Calculated properties

r²SCAN+rVV10 run on SiSe₂ (silicon diselenide) (space group P4₂/nmc), ISPIN = 1 finished: density = 4.21 g/cm³, cohesive energy = 3.86 eV/atom [experiment: SiSe2 (Ibam): density 3.65 g/cm³; SiSe2 (phase not stated): cohesive energy 3.61 eV per atom (heats of formation)]